At the mBEEF level, Y substituting for La (13-fold site) in Mg4La2RhAg (space group Amm2) (1 in 8) (remark: doubtful: it includes the strain energy of another functional's geometry) shows a substitution energy E_sub of 0.05 eV.
According to GGA-PBEsol, the Cr_W defect (site 1 of 2) in triclinic MoNbS8W2 (space group P1, #1) (1/6 substitution) (remark: doubtful: it includes the strain energy of another functional's geometry) has a substitution energy E_sub of 0.63 eV.
At the optB86b-vdW level, the Pd_Si defect (9-fold site) in orthorhombic Ta5Si3 (pentatantalum trisilicide) (space group Fmmm, #69) (1/12 substitution) (remark: doubtful: it includes the strain energy of another functional's geometry) shows a substitution energy E_sub of 1.40 eV.
According to r2SCAN+D3(BJ)-ATM, the S_O defect (site 1 of 2) in monoclinic K2O4Zn3 (space group C2/c, #15) (1/16 substitution) (remark: doubtful: it includes the strain energy of another functional's geometry) has a substitution energy E_sub of 1.18 eV.